Calculated properties

Q: What does PET-OMat-S (machine-learned potential) give for cubic NaTaO3?
A: The longitudinal sound speed in the polycrystalline material is 7.144 km/s, the transverse wave speed cT in a polycrystalline solid is 4.058 km/s and the elastic-constant Debye temperature TD is 577.2 K.

Task: estimate the r2SCANh result for XeC2O4F2 (space group C2/m).
Answer: calculated minimum vertical band gap 4.541 eV

Task: estimate the r2SCAN+D3(BJ) result for VNb2WSe8 (space group Pmm2) (remark: doubtful).
Answer: spin polarization near the Fermi level -18.26 %

Task: estimate the PET-OMat-S (machine-learned potential) result for Zr4NiPd3Sb4 (space group Fmm2) (remark: doubtful: it includes the strain energy of another functional's geometry).
Answer: formation energy per atom -0.49 eV atom⁻¹